First-principles data

SrCaPt2Ga4 in #38
functional: r2SCAN
formation enthalpy: -0.82 eV atom⁻¹

Pb2Si3C4Ge in #119
functional: r2SCAN
lowest optical-branch frequency at the BZ center (negative for an imaginary mode): 69.49 cm^-1